Calculated properties

Calculations on monoclinic Hg3BrF5 (Cm, #8) with r2SCAN+D4 yield an energy above competing phases of 47 meV/atom.
With r2SCAN+rVV10, we obtain for Co2Se2ICl (Pmm2) a width of the hyperbolic range of photon energy of 0.00 eV, a chroma C* of 3, a lightness L* of 68, a redness a* of 2, a yellowness b* of 3 and a least plasma energy over polarisations of 0.35 eV.
With r2SCAN, we obtain for trigonal SnNbS4 (P-3m1, #164) a volume of 22 Å³/atom.
Calculations on hexagonal RaPdTl (P-62m, #189) with linear response in PBEsol yield an electron-phonon coupling λ of 0.63.
Calculations on rhombohedral ordered Hf0.5Zr0.5OSe (R3, #146) with HSE06 yield a theoretical least direct gap of 3.20 eV.
Calculations on trigonal HfZr2B4Cl2 (P-3m1, #164) with optB86b-vdW yield a density of 6.49 g/cm³ and a states at Fermi level of 0.13 per eV per atom.
Calculations on orthorhombic NaLiWO4 (Cmcm, #63) with r2SCAN yield an electronic permittivity of 2.72, a lowest optical vibration of 57 cm⁻¹, a highest vibration at Γ, with the longitudinal shift of 947 cm⁻¹ and a frequency of Li in step with its own copies of 382 cm⁻¹.
With r2SCAN, we obtain for hexagonal Pt2Si3 (P63/mmc, #194) a volume of 16 Å³/atom.
With r2SCAN+D3, we obtain for monoclinic BiNbO4 (Cc, #9) a total width of the hyperbolic ranges of 590 cm⁻¹ and a lowest optical vibration of 69 cm⁻¹.
With r2SCAN+rVV10, we obtain for orthorhombic CsGaSbBr7 (Cmc21, #36) a density of 4.17 g/cm³, an energy above competing phases of 22 meV/atom and a cohesive energy of 2.79 eV/atom.
Calculations on trigonal PdPtHfS6 (P312, #149) with optB86b-vdW yield a magnetic moment of 0.0 μB/atom.
With r2SCAN, we obtain for orthorhombic CsCuZrSe3 (Cmcm, #63) a formation energy of -1.3 eV/atom.